First-principles data

Formula & Case & Functional & Remark & ²⁹Si isotropic hf coupling (A_xx + A_yy + A_zz)/3 [MHz] & ²⁹Si dipolar hyperfine coupling T (A∥ = a_iso + 2T) [MHz] \\
\hline
Si (elemental silicon) & Pt–Se complex (PtSi–SeSi), charge 0, spin 1, about C3v symmetry, nucleus: Si with 4 Si at 2.36 Å, 5.94 Å from the atom with the most spin, mean of 6 alike & r²SCAN on HSE06 geometries & the ground state is unsure; sensitive to the k-mesh; rough, as it's sensitive to the k-mesh; the isotropic part lacks core polarization & -21.8 & -2.24 \\
4H-carborundum & S–N complex (S_C–N_i), 4H polytype, charge 0, spin 1/2, on the hexagonal site of C, about C1 symmetry, nucleus: Si with 4 C at 1.88 to 1.89 Å and 1 Si at 2.63 Å, 2.63 Å from the atom with the most spin & PBEsol on HSE06 geometries & this charge is never the stable one; the isotropic part lacks core polarization & 1.94 & -2.27 \\